Computed values

At the r²SCAN level, Hg3TiTcO3F7 [Pc] shows a net magnetic moment of 0.00 μB/atom.
According to r²SCAN, BaTaNbO6 [Pc, No. 7] (remark: without LO-TO splitting) has a highest zone-center phonon frequency of 835 cm-1.